- α-quartz SiO₂, Ga_{Si}-Liᵢ associate, charge -1, spin 1/2, about C1 symmetry, nucleus: O with 1 Si at 1.57 Å and 1 Ga at 1.88 Å, 1.88 Å from the atom with the most spin: DD-PBE0 on HSE06 geometries (remark: this charge is never the stable one) ¹⁷O hyperfine coupling (A_xx + A_yy + A_zz)/3 -123 MHz, electron–nuclear dipolar coupling constant T for ¹⁷O (A∥ = A_iso + 2T) -19.3 MHz, Voronoi atomic spin population ρ 0.127 electrons